First-principles data

According to PBEsol on HSE06 geometries, the model's only N atom bonded to two Ga, one Al and one H in the Al0.25Ga0.75N in a stack of SiO2/Al0.25Ga0.75N structure with polar interfaces (remark: atoms' shifts narrowly missed their lab check; one small model of the interface) has an initial-state N 1s binding-energy shift (relative to the mean line inside the Al0.25Ga0.75N) of 0.15 eV.